Calculated properties

Within r2SCAN meta-GGA, a neutral Pt-on-Ni antisite defect (PtNi) (site 1 of 2) in PtNi6Ge (#187) (24-atom simulation cell) (remark: doubtful) is found to have a total spin moment ms of the cell of 8.314 μB.
Within PET-MAD-S 1.6 (machine-learned potential), Nb6Cu7 (#166) is found to have a volume per atom of 14 A^3/atom.
Within SOGGA, Cu substituting for Fe (CuFe) in Sc3Fe2Co7 (#166) (substitution level 1/6) (remark: doubtful: it includes the strain energy of another functional's geometry) is found to have a substitution energy E_sub of 0.3 eV.
Within HSE06 hybrid DFT, Al2InGa5As7Sb (#6) (remark: doubtful: it includes the strain energy of another functional's geometry) is found to have an enthalpy of mixing ΔH_mix from the Pm end members In3Ga5As7Sb and Al3Ga5As7Sb of 5.985 meV per atom.
Within r2SCAN meta-GGA, Ga substituting for Mo (GaMo) in TaMoSi2C4 (#156) (substitution level 1/4) is found to have a lattice parameter a of 3.174 Å, a c of 10.87 Å, an average distance from the dopant site to its 4 nearest neighbors of 2.003 Å and a ΔV/V (per-atom volumes) of 0.261 %.
A (101)-oriented surface of Nb5AlSn2 (#140) (11.6 Å slab) was studied in r2SCAN meta-GGA, where its N(E) within ~0.2 eV of EF equals 0.669 states/eV per atom.
Ir substituting for Sn (IrSn) in SrSnO3 (#74) (substitution level 1/6) was studied in BEEF-vdW, where its total spin moment ms of the cell equals 1 μB and its max. atomic spin moment ms equals 0.623 μB.
Within HSE06 hybrid DFT, a neutral vacancy on the S sublattice (VS) in In3GaTe3S (#8) (32-atom simulation cell) is found to have a calculated largest eigenvalue gap in the neighborhood of the Fermi level of 0.226 eV and a calculated HOMO-LUMO energy gap ΔEHL of 0.226 eV.
A neutral vacancy on the N sublattice (VN) (site 4 of 5) in Sc3InGaN5 (#160) (40-atom host supercell, chemical potentials taken from the elemental phases) was studied in SevenNet-l3i5 (machine-learned potential), where its energy of formation equals 2.1 eV.
Within r2SCAN+D3(BJ), RhPt2 (#139) is found to have a N(E) within ~0.4 eV of EF of 1.523 states/eV per atom.
Sb substituting for Se in Cd3ZnS2Se2 (Cmm2) (1 in 8) was studied in DFT (PBEsol) (remark: doubtful: the moment doesn't fit the electron count, so bands are partly filled on this k-mesh), where its total spin moment ms of the cell equals 0.781 μB and its max. atomic spin moment ms equals 0.174 μB.
A neutral In vacancy (site 3 of 5) in In5GaAl2As8 (Pm) (32-atom cell, from the pure elements) was studied in DFT-LDA (remark: doubtful: it includes the strain energy of another functional's geometry), where its energy of formation equals 3.6 eV.
A (001)-oriented surface of YZr5In6 (#71) (6.7 Å slab) was studied in r2SCAN meta-GGA, where its calculated electronic band gap equals 0.0 eV.
Within PET-OMat-S (machine-learned potential), CsBiSTe (#160) is found to have a shear modulus (VRH average) of 14.61 GPa, an E_Hill of 37.25 GPa, an elastic stiffness constant C11 of 47.83 GPa, an elastic stiffness constant C12 of 14.37 GPa, an elastic stiffness constant C13 of 18.71 GPa and an elastic stiffness constant C33 of 48.92 GPa.
Within HSE06 hybrid DFT, Si substituting for Al (SiAl) (next to 4 P) in InAl2P2Sb (#44) (substitution level 1/10) is found to have a calculated largest eigenvalue gap in the neighborhood of the Fermi level of 1.012 eV and a calculated HOMO-LUMO energy gap ΔEHL of 0.000 eV.
Within r2SCAN meta-GGA, Fe substituting for Mn (FeMn) in tetragonal perovskite KMnF3 (#140) (substitution level 1/8) is found to have a total spin moment ms of the cell of 1 μB and a max. atomic spin moment ms of 4.381 μB.
A neutral Li-on-Y antisite defect (LiY) in LiYF4 (#88) (24-atom host supercell, chemical potentials taken from the elemental phases) was studied in DFT-LDA (remark: doubtful: it includes the strain energy of another functional's geometry), where its energy of formation equals 13.5 eV.
A (001)-oriented surface of MgScZn3 (#63) (4.3 Å slab) was studied in r2SCAN+rVV10, where its E_surf equals 1.4 J m-2.
Hf2PSe2 (#166) was studied in rVV10, where its N(E) within ~0.2 eV of EF equals 0.309 states/eV per atom, its shear modulus (VRH average) equals 30.51 GPa, its E_Hill equals 76.34 GPa, its elastic stiffness constant C11 equals 143.7 GPa, its elastic stiffness constant C12 equals 36.50 GPa and its elastic stiffness constant C13 equals 20.01 GPa.
MgOsO4 (#65) was studied in r2SCAN+D3(BJ), where its directional harmonic mean hole mass ⟨1/mh*⟩⁻¹ equals 1.389 m₀.
A (100)-oriented surface of Ag2TeI4 (#87) (12.0 Å slab) was studied in DFT-LDA, where its ionisation energy equals 6.0 eV.
Li substituting for Mg (LiMg) in MgNi2Cu3 (#191) (substitution level 1/6) was studied in MS-PBEl, where its substitution energy E_sub equals 0.9 eV.
Al substituting for Mg (AlMg) in Ca5Mg (#187) (substitution level 1/4) was studied in HSE06 hybrid DFT, where its substitution energy E_sub equals -0.4 eV.
A neutral Mo vacancy (14-fold site) in TaMo (P4/nmm) (32-atom cell) was studied in r2SCAN+rVV10, where its N(E) within ~0.4 eV of EF equals 0.780 states/eV per atom.